Calculated properties

amorphous oxide of In and Ga in the atomic ratio 1:5, O atom (bonded to 3 Ga; 2.62 Å from the defect) at an O vacancy holding two H (charge 0; as two H on metals; the missing O was bonded to 3 Ga; nearest metals Ga at 1.9 Å, Ga at 1.9 Å, Ga at 2.1 Å, Ga at 3.1 Å and Ga at 3.6 Å)
functional: HSE06 on r²SCAN geometries
remark: such values missed their lab check; a learned potential made the glass
C_Q(¹⁷O): 5.57 MHz

N_Si in the vicinity of the SiO2/Si(001) interface, Δz = 1.4 Å into Si from interface 2, site with coordination 4 (all Si)
functional: r2SCAN meta-GGA
remark: one site in one model; the same calculation in HSE06 missed its lab check
trap energy ET − EV for the 0/-1 transition, referenced to the Si valence band: 0.72 eV

β-ZrF4(100) bearing one additional ZrF4 unit, reaction Zr* + 4 F* + CH3CN(g) → ZrF4(CH3CN)(g) at the added Zr atom (originally bonded to 6 F), 1.54 nm² supercell
functional: RPBE//r²SCAN+rVV10
remark: not checked against measurements
overall reaction energy per removed atom: -0.67 eV

a free-standing (001) film of 6 cation layers cut from antipolar orthorhombic (Pbca) Hf0.5Zr0.5O2, indexed on a 10.0 × 5.2 × 5.1 Å cell, Hf and Zr in alternate planes, bare, doped with 1 La for Hf and 1 interstitial H per 53 Å² cell, dopants in the middle layers
functional: r²SCAN+rVV10
remark: not checked against measurements
average bond-vector distortion on doping, cation layer 1 from the surface, two-face average: 0.17 Å
average bond-vector distortion on doping, cation layer 2 from the surface, two-face average: 0.15 Å
average bond-vector distortion on doping, cation layer 3 from the surface, two-face average: 0.17 Å

tetragonal barium titanium oxide, Gd replacing Ba (Gd_Ba)
functional: HSE06 hybrid DFT
remark: the perfect host is probably unstable at 0 K
shortest Gd–O separation, defect charge +1: 2.34 Å
gadolinium displacement from the lattice site in the +1 charge state: 0.47 Å
shortest Gd–O separation, defect charge 0: 2.32 Å
gadolinium displacement from the lattice site in the 0 charge state: 0.48 Å

sphalerite-type Al0.75Sc0.25N in which compensating vacancies account for 2.08% of the cation positions and 2.08% of the N positions, zero stress, one Al35Sc12N47 special quasirandom structure (SQS)
functional: DFT-LDA
lattice constant a: 4.459 Å

one adsorbed Al atom on a (111)-oriented Ni substrate compressed by 1.5% along both in-plane directions
functional: transition-state theory on r²SCAN+rVV10 with RPBE's prefactor
remark: not checked against measurements; only a scale, as the barrier is under 3 kT
hopping rate per path in the easiest direction at 25 °C: 1.6e+11 s⁻¹
hopping rate per path in the easiest direction at 100 °C: 2.8e+11 s⁻¹
hopping rate per path in the easiest direction at 250 °C: 5.4e+11 s⁻¹
hopping rate per path in the easiest direction at 400 °C: 7.8e+11 s⁻¹

Pd2Si (P-62m), interstitial Be
functional: r2SCAN meta-GGA
remark: not checked against measurements
E_sol(Be) vs. bulk Be: -0.12 eV

bilayer of HfSSe (Se-Hf-S from the bottom) on HfSSe (S-Hf-Se from the bottom) sliding from AbC AbC to AbC BcA stacking, bottom-up stacking notation, uppercase anions
functional: rev-vdW-DF2
remark: not checked against measurements
cell parameter a (kept at the isolated-layer value): 3.675 Å

otherwise H-covered Si(001)-2×1, with its top layer of Ge, reaction GeH2C4H9* → GeH3* + CH2C(CH3)2(g) (β-hydride elimination; the group's β H atom goes to the Ge atom that bore the alkyl) at the two atoms of one dimer (Ge-GeH2C4H9 and Ge-H), cell area 2.36 nm²
functional: transition-state theory on r²SCAN+rVV10
remark: not checked against measurements
base-10 logarithm of the rate constant in s⁻¹ for crossing the activation barrier at 400 °C: -10.1
base-10 logarithm of the rate constant in s⁻¹ for crossing the activation barrier at 600 °C: -4.7
base-10 logarithm of the rate constant in s⁻¹ for crossing the activation barrier at 800 °C: -1.3
base-10 logarithm of the rate constant in s⁻¹ for crossing the activation barrier at 1000 °C: 1.1

product complex of the gas-phase ligand exchange ScCp2Cl + GeH4 → ScHCp2 + GeH3Cl, spin singlet
functional: ωB97X-D3(BJ)
r(Sc–Cl) of the scissile bond: 4.63 Å
Mayer bond order of the reaction's scissile Sc–Cl bond: 0.06
r(Ge–H) of the scissile bond: 1.82 Å
Mayer bond order of the reaction's scissile Ge–H bond: 0.39
d(Sc–H) for the bond formed by the reaction: 1.90 Å
Sc-H Mayer bond order (bond formed by the reaction): 0.53

3C-silicon carbide, W replacing Si (W_Si), net magnetization 1 μB (q = +1), 2 μB (q = 0)
functional: DD-r²SCAN
remark: such barriers missed their lab check, and real ones can be far lower
classical barrier for electron capture at charge state +1 (configuration-coordinate diagram): 0.19 eV
Marcus electron-capture barrier, q = +1: 0.17 eV
classical activation energy for hole capture at charge 0, from the CC diagram: 1.76 eV
Marcus barrier for hole capture in charge state 0: 1.75 eV

wurtzite Al0.75Sc0.25N alloyed with Zn and Zr at 4.17% and 4.17% of the cation sites, respectively, stress-free, one Al32Sc12Zr2Zn2N48 SQS, homogeneous ferroelectric reversal along the path through the layered-hexagonal nonpolar reference
functional: DFT (PBEsol)
remark: the same calculation in r2SCAN+rVV10 missed its lab check; real films switch at far lower fields
intrinsic coercive field from max. dE/dP along the path, forward switching: 10.3 MV/cm
backward-switching intrinsic Ec, from the steepest gradient of the energy–polarization path: 10.0 MV/cm

surface reaction Ni(PF3)2(a) → Ni(PF3)(a) + PF3(a) on NiSi(010) terminated by both Ni and Si atoms (cell with b < a < c)
functional: rev-vdW-DF2
TS Ni···P distance (bond cleavage): 2.21 Å
magnitude of the TS imaginary frequency with the slab atoms held fixed: 50 cm^-1
total net Bader charge of the adsorbed species in the TS geometry: -0.24 e
change in forward activation energy on including zero-point energy: -0.02 eV

rhombohedral lanthanum aluminum oxide, F–vacancy defect pair (F_O–V_La), ground-state structure at each charge state q
functional: HSEsol
remark: rough, as the host's stress is far from linear; not checked against measurements
rate of change with pressure of ET − EV for the (0/-1) level: -2 meV/GPa
pressure derivative of the (0/-1) level depth below the conduction-band minimum: -9 meV/GPa

bare (10-10) surface of AlN, band of the symmetric N-C stretch of CH3 bonded to N (the lower in wavenumber of 2 such; one mode per cell) at the reacting site after the step Hf(NMe2)4 → Hf(NMe2)3* + NMe2*, 0.9 nm² surface cell
functional: rev-vdW-DF2
remark: the product may have lower forms
ν̃_harm: 878 cm^-1

hexagonal niobium diboride (NbB2) (P6/mmm, hexagonal), interstitial F diffusion
functional: PBEsol on rescaled r²SCAN geometries
remark: not checked against measurements; the real crystal is probably full of vacancies, unlike this ideal one
migration energy Em within the (001) plane excluding ZPE: 0.47 eV
Em in the (001) plane (incl. r2SCAN ZPE): 0.45 eV

Ru(0001), with a quarter layer of O in hcp hollows (2×2), band of the in-plane vibration of H bonded to three Ru (the higher in wavenumber of 2 such; one mode per cell) at the reacting site after the step Pt(MeCp)Me3 → C9H15Pt* + H* (Pt(MeCp)Me3 dissociates at a C-H bond of the ring's methyl), 1.0 nm² cell
functional: r²SCAN+rVV10
remark: not checked against measurements; the product may have lower forms
IR intensity per cell with the field normal to the surface: 0.0 km/mol

monoclinic HfO2(010) between Mo(110) electrodes with 5.6 more O per nm², O atom (bonded to 2 Hf at 2.08 Å and 2 Mo at 2.27 to 2.41 Å; 2.4 Å from the defect's centre; 1.9 Å into the monoclinic HfO2(010) from the electrode's outer plane) at an O vacancy (4.3 Å into the monoclinic HfO2(010) from the electrode's outer plane) in a stack
functional: r2SCAN meta-GGA
remark: one small model of the interface; a lower structure may be missing
topological (Bader) charge of O in the ground state: -1.33 e
electron gain on the core-hole atom in bands within about 1 eV of the Fermi level: -0.01

MoCl4 on the Si-terminated (110) surface of Mo3Si precovered with 5.9 I/nm², supercell area of 1.35 nm²
functional: rev-vdW-DF2
remark: a rough estimate, and no saddle
energy barrier for the molecule to penetrate the adlayer, relative to the gas phase: 0.48 eV

SrTiO3 (perovskite, 8 f.u. cell, 4 Nd in place of Sr, 4 Al in place of Ti), one SQS supercell, zero stress, Cc symmetry, apc ≤ bpc ≤ cpc
functional: PBEsol on r²SCAN+rVV10 geometries
remark: not checked against measurements
avg. Ti Born effective charge (BEC, aa component): 5.92 e
mean Born charge of titanium in the b direction: 6.16 e
mean Born effective charge Z*cc of Ti: 6.16 e
avg. Al Born effective charge (BEC, aa component): 3.39 e
mean Born charge of aluminum in the b direction: 3.39 e
mean Born effective charge Z*cc of Al: 3.39 e

reaction Al(dmap)(CH3)* → Al(CH3)* + dmap* on Al-terminated NiAl(100), dmap: 1-dimethylamino-2-propoxide
functional: rev-vdW-DF2
remark: this method missed its lab check; the barrier may be far too high, as the path may not begin at the reactant's lowest pose; DFT didn't follow the whole path
activation barrier relative to the adsorbed reactant: 0.53 eV

Ge(100)-(2×1), with one OH and one H on each dimer, and every OH on the same side of the row, band of the O-H stretch of weakly hydrogen-bonded OH bonded to Ge and Hf (one mode per cell) at the reacting site after the step O-H* + HfCl4 → O-HfCl3* + HCl, 1.3 nm² cell
functional: r²SCAN+rVV10
remark: the product may have lower forms
ν̃_harm: 3634 cm^-1
ω_harm (D in place of H): 2644 cm^-1

a free-standing (101) film of 5 cation layers cut from polar orthorhombic (Pca21) ZrO2, polar axis c, bare
functional: one-shot HSE06 on r²SCAN+rVV10 orbitals and geometries
remark: not checked against measurements; it may have no barrier to the lower form; only metastable; the k-mesh can miss a band edge
ionization potential of the positively poled surface: 5.98 eV
VBM depth below the vacuum level of the negative polar face: 7.37 eV
χ (P⁺ surface): 1.35 eV
electron affinity (negative polarization face): 2.74 eV
computed VBM–CBM gap (counting any surface states): 4.63 eV

amorphous oxide of In and Zn in the atomic ratio 1:2, O atom (bonded to 1 In and 3 Zn; 3.18 Å from the defect) at an O vacancy (charge +2; the missing O was bonded to 2 In and 2 Zn; nearest metals Zn at 2.2 Å, Zn at 2.7 Å, In at 2.8 Å, In at 3.0 Å and Zn at 3.1 Å)
functional: r2SCAN meta-GGA
remark: not checked against measurements; a learned potential made the glass; without the cell's charged background, about 0.2 eV higher per unit of positive charge; with the core hole its sign may differ
initial-state chemical shift of the O 1s binding energy from its mean in the defect-free film: -0.23 eV
ΔEB(O 1s, initial state) with respect to the same site in the defect-free cell: 0.12 eV

cubic yttrium(III) oxide, Hf–O defect pair (Hf_Y–O_i), charge 0, spin 1/2, on the Y site with 6 O at a mean 2.28 Å, about C1 symmetry, nucleus: O with 4 Y at 2.23 to 2.32 Å, 2.82 Å from the atom with the most spin
functional: DD-PBE0 on HSE06 geometries
remark: this charge is never the stable one
Fermi contact hyperfine coupling a_iso of ¹⁷O: -5.36 MHz
¹⁷O dipolar hyperfine coupling T (A∥ = a_iso + 2T): -4.34 MHz
¹⁷O NQCC: -0.74 MHz
N↑ − N↓ in the atom's Voronoi cell: 0.024 electrons

amorphous In-Ga-Zn-O (In:Ga:Zn = 1:1:2), Zn atom (bonded to 4 O; 3.31 Å from the defect) at an O vacancy with one H 4.8 Å away (charge -1; as H on metal; the missing O was bonded to 1 In and 2 Zn; the metals nearest to the vacant site are In at 1.4 Å, Zn at 2.0 Å, Zn at 2.5 Å, Zn at 3.1 Å and Zn at 3.3 Å)
functional: LAK on r²SCAN geometries
remark: such values missed their lab check; a learned potential made the glass; metals trap two of the electrons, and in HSE06 such forms are almost never as stable as charge +1
C_Q (e²qQ/h) of ⁶⁷Zn: 33.3 MHz

amorphous In-Ga oxide (In:Ga = 3:1), O atom (neighbours Ga at 1.94 Å (which has 5 O), In at 2.05 Å (6 O), In at 2.09 Å (6 O)), defect-free, quenched sample 7, 1 eV broadening, energy scale calibrated to ZnO's measured peak
functional: r²SCAN with a full core hole
remark: such values missed their lab check; a learned potential made the glass
X-ray absorption onset E_onset at the O K edge (0.25 Mb criterion): 531.58 eV
normalized first moment of the O K-edge XAS spectrum over 528–548 eV: 538.57 eV
oxygen K-edge absorption peak energy (1st of 3 peaks): 533.6 eV
position of the 2nd of 3 oxygen K-edge absorption peaks: 537.7 eV
energy position of peak 3 of 3 in the O K-edge absorption spectrum: 540.8 eV

bixbyite indium sesquioxide (Ia-3, cubic), N–vacancy defect pair (N_O–V_In), charge 0, spin 1, on the In site with 6 O at a mean 2.19 Å, about C1 symmetry, nucleus: In with 5 O at 2.12 to 2.16 Å, 3.42 Å from the atom with the most spin
functional: HSE06 hybrid DFT
remark: the isotropic part lacks core polarization
A_iso(¹¹⁵In): 24.7 MHz
axial hyperfine parameter b for indium-115 (with A∥ = a + 2b): 3.18 MHz

oxidation of the silicon model compound Si(SiH3)F2–H at the Si–H bond with ClO⁻ in water, stepwise oxidative pathway, 1 M etchant, 3 added explicit waters
functional: DLPNO-CCSD(T)/CBS//B3LYP-D4 plus ωB97M-V/SMD solvation
remark: this method missed its lab check; no saddle was found, so a constrained structure stands in for it
ΔG of TS1 for Si-O bond formation at 25 °C with respect to the separate reactants: 41.5 kJ mol⁻¹

Al2O3 on As-terminated In0.5Ga0.5As(001), interstitial H (charge +1; 9.0 Å into the In0.5Ga0.5As from the interface; nearest its centre are H at 0.0 Å, As at 1.5 Å and In at 2.1 Å) in a stack
functional: PBEsol on HSE06 geometries
remark: atoms' shifts narrowly missed their lab check; one small model of the interface; the alloy is an ordered stand-in
defect-induced initial-state As 3d binding-energy shift for one atom 3.7 Å from the defect center (lower-valued of 2 site types at that distance): 0.19 eV
defect-induced initial-state As 3d binding-energy shift for one atom 3.7 Å from the defect center (higher-valued of 2 site types at that distance): 0.28 eV
defect-induced initial-state As 3d binding-energy shift for one atom 3.8 Å from the defect center (lower-valued of 2 site types at that distance): 0.19 eV
defect-induced initial-state As 3d binding-energy shift for one atom 3.8 Å from the defect center (higher-valued of 2 site types at that distance): 0.29 eV
Ga 2p ΔBE due to the defect (initial state, single atom, r = 3.9 Å from the defect centre): 0.21 eV
Ga 2p ΔBE due to the defect (initial state, single atom, r = 4.0 Å from the defect centre): 0.21 eV

cubic ruthenium aluminide (RuAl) (Pm-3m, cubic), vacancy-assisted Cr migration, substitutional on the Al site, paired with an Al vacancy, chemical potentials limited by the elemental phases or spontaneous vacancy formation, competing compounds neglected
functional: PBEsol on r²SCAN geometries
remark: the same calculation in r2SCAN missed its lab check; the vacancy wasn't relaxed in its final electronic state; diffusion in real samples may be far faster
Ea for diffusion, equilibrium cv, Ru-rich: 6.06 eV
Ea for diffusion, equilibrium cv, Al-rich: 7.31 eV